* Sr$_3$Si$_2$As$_4$ in C2/c: HSE06 calculated minimum direct energy gap 1.54 eV
* In$_4$AsP$_3$ in Amm2: r²SCAN r2SCAN-calculated ε$_{inf}$ 10.26